DFT results

Mn₂AuC (112̄0) (R3̄m, no. 166), 5.8 Å film
functional: r²SCAN
remark: doubtful
work function: 4.15 eV

ordered Hg₀.₂₅Zn₀.₇₅S₀.₂₅Te₀.₇₅ (112̄0) (P3m1, no. 156), 6.4 Å film
functional: r²SCAN
electron affinity: 3.60 eV

Pt7Ag4 (C2/m), (001) surface, 20.1 Å film
functional: SG4
work function: 5.38 eV

Ba₄HfRu₃O₁₂ (R3̄m, no. 166)
functional: MACE-MPA-0 (machine-learned potential)
formation energy: -2.33 eV/atom

SrMnSb2 (P4/nmm), (100) surface, 4.4 Å film
functional: GGA-PBEsol
remark: not the ground state
work function: 3.95 eV

Cr3Rh4 (C2/m), (100) surface, 8.2 Å film
functional: r²SCAN
remark: doubtful: the cells may be in different spin or electronic states, so their differences needn't come from the stated change
surface energy: 1.82 J/m2

TaSn₂ (101) (I4/mcm, no. 140), 4.3 Å film
functional: optB88-vdW
remark: doubtful: the cells may differ in a second way, such as a distortion that only some of them made, so their differences needn't come from the stated change
work function: 4.53 eV

Cs₂CaICl₃ (Immm, no. 71)
functional: r²SCAN
formation energy: -2.31 eV/atom

YZr₅N₆ (C2/m, no. 12), neutral H interstitial defect, 36-atom cell
functional: r2SCAN+rVV10
density of states within about 0.4 eV of the Fermi level: 0.292 states/eV per atom

AlGa₂B₃N₆ (P31m, no. 157)
functional: GGA-PBEsol
electron effective mass: 0.57 m_e

ordered Hf₀.₅Zr₀.₅S₁.₅Se₀.₅ (C2/m, no. 12)
functional: r2SCAN+D3(BJ)
remark: doubtful
electron effective mass: 0.59 m_e

AgAuPdSn (110) (F4̄3m, no. 216), 9.2 Å film
functional: HISS
remark: doubtful: it includes the strain energy of another functional's geometry
surface energy: 0.78 J/m2

rock salt potassium bromide (001), 13.1 Å film
functional: r²SCAN
surface energy: 0.13 J/m2

FeCo₄Ni₂Pd (Pm, no. 6)
functional: GGA-PBEsol
magnetic moment: 1.35 μB/atom

TiMo₃N₄ (P6₃/mmc, no. 194)
functional: DFT-LDA
density of states within about 0.4 eV of the Fermi level: 0.446 states/eV per atom

Ca₃MgO₄ (Cmmm, no. 65)
functional: MACE-MPA-0 (machine-learned potential)
shear modulus (Hill average): 74.39 GPa
Young's modulus (Hill average): 182.4 GPa
Poisson's ratio (Hill average): 0.226
longitudinal speed of sound in a polycrystal: 7.961 km/s
transverse speed of sound in a polycrystal: 4.738 km/s
elastic Debye temperature: 663.1 K